DFT results

When the IrNi (1 1 0) surface (P4/mmm) (11.3 Å thin film) is calculated with DFT-PBE, the surface energy is 2.56 J/m2. When the MgSnO2 (1 0 0) surface (P4/nmm) (7.8 Å thin film) is calculated with MACE-MPA-0+D3(BJ) (machine-learned potential), the surface energy is 1.14 J/m2. When the HfSiO4 (0 1 0) surface (Cmmm) (9.8 Å thin film) is calculated with DFT-PBEsol, the surface energy is 1.50 J/m2. We ran DFT-PBEsol on the AlGaO3 (0001) surface (R-3) (8.8 Å thin film) and found that its surface energy is 1.12 J/m2. We ran DFT-PBE on the CrYO3 (1 0 0) surface (Pnma) (5.6 Å thin film) (remark: not the ground state) and found that its surface energy is 1.36 J/m2. When the AlGaAs2 (11-20) surface (P3m1) (4.0 Å thin film) is calculated with DFT-PBEsol (remark: doubtful: it includes the strain energy of another functional's geometry), the surface energy is 0.61 J/m2. Experimentally, Co (Fm-3m) has a mean surface energy of 2.282 J/m² (high temperature, near melting point). We ran rev-vdW-DF2 on the beta-Co (0 0 1) surface (5.2 Å thin film) (remark: doubtful: it includes the strain energy of another functional's geometry) and found that its surface energy is 2.93 J/m2. We ran DFT-PBEsol on the Al3As2Bi (1 0 0) surface (I-4m2) (6.2 Å thin film) and found that its surface energy is 0.66 J/m2.